With transition-state theory on HSE06-D3(BJ)//r2SCAN+rVV10, we obtain for MoO2Cl2 adsorbed on a full inhibitor layer of (diethylamino)trimethylsilane (bound by SiMe3(NEt2) + H* → SiC3H9* + C4H11N; 2.7 per nm²), less one molecule per cell, on a-Al2O3 slab with 7.2 surface OH per nm² (A = 1.11 nm² per cell) (remark: not checked against measurements; one patch of a glass that a learned potential made; the slab has a lower form; with estimated vibrations) an Arrhenius Ea for molecular desorption at 400 °C of 1.25 eV, a common logarithm of k_des in s⁻¹ for the molecularly adsorbed species leaving intact at 250 °C of 5.7, a common logarithm of k_des in s⁻¹ for the molecularly adsorbed species leaving intact at 400 °C of 8.4 and a common logarithm of k_des in s⁻¹ for the molecularly adsorbed species leaving intact at 550 °C of 10.1.
Calculations on bis(tert-butylimido)bis(dimethylamido)molybdenum adsorbed on a full inhibitor layer of acetic acid (bound by AcOH + NH2* → C2H3O2* + NH3; 4.3 per nm²), less one molecule per cell, on amorphous Si3N4 with surface densities of 4.3 NH2 and 4.3 NH per nm² (A = 1.16 nm² per cell) with transition-state theory on r2SCAN+rVV10 (remark: not checked against measurements; one patch of a glass that a learned potential made; the slab has a lower form; with estimated vibrations) yield an Arrhenius Ea for molecular desorption at 250 °C of 0.88 eV, a log10 of the frequency factor for molecular desorption in s⁻¹ at 250 °C of 19.7, a common logarithm of k_des in s⁻¹ for the molecularly adsorbed species leaving intact at 150 °C of 9.3, a common logarithm of k_des in s⁻¹ for the molecularly adsorbed species leaving intact at 250 °C of 11.3 and a common logarithm of k_des in s⁻¹ for the molecularly adsorbed species leaving intact at 350 °C of 12.6.
With transition-state theory on ωB97M-V//r2SCAN+rVV10, we obtain for AlCl3 adsorbed on a full inhibitor layer of (dimethylamino)trimethylsilane (bound by SiMe3(NMe2) + H* → SiC3H9* + C2H7N; 2.8 per nm²) on amorphous SiO2 with 4.1 OH per nm² (1.45 nm² cell) (remark: not checked against measurements; one patch of a glass that a learned potential made; the slab has a lower form; with estimated vibrations) an Arrhenius Ea for molecular desorption at 250 °C of 0.84 eV, a common logarithm of k_des in s⁻¹ for the molecularly adsorbed species leaving intact at 150 °C of 7.5, a common logarithm of k_des in s⁻¹ for the molecularly adsorbed species leaving intact at 250 °C of 9.5 and a common logarithm of k_des in s⁻¹ for the molecularly adsorbed species leaving intact at 350 °C of 10.7.
With transition-state theory on rev-vdW-DF2//r2SCAN+rVV10, we obtain for bis(acetylacetonato)dicarbonylruthenium adsorbed on a full inhibitor layer of (dimethylamino)trimethylsilane (bound by SiMe3(NMe2) → SiC5H14N* + ½ H2; 1.9 per nm²) on clean (0001) facet of Ru (A = 1.57 nm² per cell) (remark: not checked against measurements; the inhibitors move aside, over an unknown barrier; with estimated vibrations) an Arrhenius Ea for molecular desorption at 250 °C of 0.94 eV, a common logarithm of k_des in s⁻¹ for the molecularly adsorbed species leaving intact at 150 °C of 9.2, a common logarithm of k_des in s⁻¹ for the molecularly adsorbed species leaving intact at 250 °C of 11.3 and a common logarithm of k_des in s⁻¹ for the molecularly adsorbed species leaving intact at 350 °C of 12.8.
With transition-state theory on r2SCAN+rVV10, we obtain for bis(cyclopentadienyl)dihydridomolybdenum adsorbed on a full inhibitor layer of acetylacetone (enol) (bound by Hacac → C5H7O2* + ½ H2; 2.7 per nm²) on clean (110) facet of W (A = 1.48 nm² per cell) (remark: not checked against measurements; with estimated vibrations) an Arrhenius Ea for molecular desorption at 250 °C of 0.46 eV, a log10 of the frequency factor for molecular desorption in s⁻¹ at 250 °C of 17.0, a common logarithm of k_des in s⁻¹ for the molecularly adsorbed species leaving intact at 150 °C of 11.5 and a common logarithm of k_des in s⁻¹ for the molecularly adsorbed species leaving intact at 250 °C of 12.6.